compound, symmetry, system, method, remark, result
Ti2W11Al5, P2/m, "(001) surface, slab: large", RPBE, -, DFT (RPBE) adsorption energy for H* -0.17 eV
(0 0 1) tetragonal AlPd₄Ca surface, No. 123, -, RPBE, -, DFT (RPBE) adsorption energy for H* -0.42 eV
(1 0 0) cubic PbNi₄Ta surface, No. 216, -, RPBE, -, DFT (RPBE) adsorption energy for H* -0.52 eV
(0 0 1) orthorhombic NiBa₄O₅ surface, No. 71, -, RPBE, -, DFT (RPBE) adsorption energy for H* -0.13 eV
KMo6S8, R-3, (11-20) surface, RPBE, -, DFT (RPBE) adsorption energy for H* 0.11 eV
(101̄0) hexagonal Ti₉GeAs₈ surface, No. 187, -, RPBE, -, DFT (RPBE) adsorption energy for H* -0.37 eV
(1 1 0) tetragonal Nb₅Te₄ surface, No. 87, -, RPBE, -, DFT (RPBE) adsorption energy for H* 0.31 eV; E_ads of OH (RPBE) -0.38 eV; H adsorption energy minus OH adsorption energy (RPBE) 0.69 eV
(1 0 1) tetragonal IrRhP surface, No. 129, -, RPBE, -, DFT (RPBE) adsorption energy for H* -0.18 eV; DFT (RPBE) adsorption energy for S* -0.62 eV; DFT-RPBE ΔΔE_ads(H − S) 0.44 eV
Pd8CuSb2, Immm, (123) surface, RPBE, -, DFT (RPBE) adsorption energy for H* -0.30 eV; DFT (RPBE) adsorption energy for S* -1.09 eV; DFT-RPBE ΔΔE_ads(H − S) 0.79 eV
(101̄0) hexagonal SnIr₂Sb surface, No. 187, slab: large, RPBE, -, DFT (RPBE) adsorption energy for H* -0.57 eV; DFT (RPBE) adsorption energy for S* -0.61 eV; DFT-RPBE ΔΔE_ads(H − S) 0.04 eV
(1 1 1) tetragonal RhNiAs surface, No. 129, -, RPBE, -, DFT (RPBE) adsorption energy for H* -0.55 eV; E_ads of CH₃ (RPBE) 0.88 eV; H adsorption energy minus CH₃ adsorption energy (RPBE) -1.43 eV
(0 1 0) orthorhombic PbCdPtPd surface, No. 63, slab: large, RPBE, -, DFT (RPBE) adsorption energy for H* -0.23 eV; DFT (RPBE) adsorption energy for S* -0.45 eV; DFT-RPBE ΔΔE_ads(H − S) 0.22 eV
(0 1 0) monoclinic Bi₃Co surface, No. 14, -, RPBE, -, DFT (RPBE) adsorption energy for H* 0.53 eV; DFT (RPBE) adsorption energy for S* 0.11 eV; DFT-RPBE ΔΔE_ads(H − S) 0.42 eV
Mn3CoAs4, P-3m1, "(10-12) surface, slab: large", RPBE, -, DFT (RPBE) adsorption energy for H* -0.07 eV; DFT (RPBE) adsorption energy for S* -0.80 eV; DFT-RPBE ΔΔE_ads(H − S) 0.73 eV
(1 0 2) tetragonal SnAl₂ZnAs₄ surface, No. 121, -, RPBE, relaxed again to a volume 10% larger than its try's, DFT (RPBE) adsorption energy for H* 0.00 eV
(0 0 1) orthorhombic Al₇Ti₁₂Si₁₇ surface, No. 38, slab: large, RPBE, -, DFT (RPBE) adsorption energy for H* 0.08 eV